1. Mg5Cd24SnSe30 in C2, no. 5: HSEsol heat of formation -0.81 eV per atom
2. BiZnO2F in P4mm, no. 99: r²SCAN+D4 heat of formation -1.83 eV per atom
3. Dy2NiGe6 in Cmce, no. 64: r2SCAN meta-GGA heat of formation -0.59 eV per atom
4. brownmillerite-type Ca2MnAlO5: r²SCAN+U heat of formation -3.02 eV per atom
5. Gd4Pt2N in Fd-3m: r2SCAN meta-GGA heat of formation -1.21 eV per atom
6. Hf6Pt8C3 in P-3, no. 147, nonmagnetic calculation: r2SCAN meta-GGA heat of formation -0.83 eV per atom
7. BaPbS2 in C2/c, no. 15: r²SCAN+rVV10 heat of formation -1.56 eV per atom
8. RuZn2H6 in R-3, no. 148: r2SCAN meta-GGA heat of formation -0.05 eV per atom
9. Y3Co8Ge in P63/mmc: r2SCAN meta-GGA heat of formation -0.15 eV per atom
10. In24GeBi22Te in P-4m2, no. 115: r²SCAN+rVV10 heat of formation -0.05 eV per atom
11. Na2Mo3O10 in C2/c: r2SCAN meta-GGA heat of formation -2.14 eV per atom
12. Ge2As2S6ClF in Cm, no. 8: HSE06+D3 heat of formation -0.52 eV per atom
13. Mg2GeO4 in Imma, no. 74: HSE06 hybrid DFT heat of formation -2.38 eV per atom
14. In2(CN2)3 in P6322, no. 182: r2SCAN meta-GGA heat of formation -0.04 eV per atom
15. YGe4 in P-3m1, no. 164: r2SCAN meta-GGA heat of formation -0.27 eV per atom
16. CuAu4Be in P4/mmm, no. 123: r2SCAN meta-GGA heat of formation -0.08 eV per atom